When the neutral point defect V_Cs in Cs2NbBr2I4 (I4/mmm) (36-atom cell, from the pure elements) is calculated with HSE06 hybrid DFT (remark: doubtful: it includes the strain energy of another functional's geometry), the formation energy is 2.99 eV. We ran PET-OMat-S (machine-learned potential) on the neutral point defect V_Fe (site 2 of 3) in Mn2Fe3Ga3 (Pmmm) (32-atom cell, from the pure elements) and found that its formation energy is 1.37 eV. When the neutral point defect V_As (site 1 of 4) in Al3As2Sb (Pm) (48-atom cell, from the pure elements) is calculated with HSE06 hybrid DFT (remark: doubtful: it includes the strain energy of another functional's geometry), the formation energy is 4.19 eV. When the neutral point defect V_Cd (site 1 of 2) in CdZnS2 (Pmm2) (24-atom cell, from the pure elements) is calculated with PBEsol+D3(BJ) (remark: doubtful: it includes the strain energy of another functional's geometry), the formation energy is 4.13 eV. We ran r2SCAN meta-GGA on the neutral point defect Ni_Hf (15-fold site) in Hf5IrNi2 (Fmmm) (32-atom cell, from the pure elements) and found that its formation energy is 0.88 eV. We ran r2SCAN meta-GGA on a neutral As-on-Nb antisite (site 2 of 5) in Nb8AsP7 (Cmm2) (32-atom cell, from the pure elements) and found that its formation energy is 4.87 eV. We ran r2SCAN+rVV10 on the neutral point defect V_O (site 6 of 6) in RbMnO2 (P-1) (24-atom cell, from the pure elements) (remark: not the ground state; doubtful: the run may have ended in a false, metastable or unconverged electronic or spin state) and found that its formation energy is 4.54 eV. We ran DFT (PBEsol) on the neutral point defect V_Ge in Mn4GaGe3 (R3) (32-atom cell, from the pure elements) and found that its formation energy is 2.66 eV.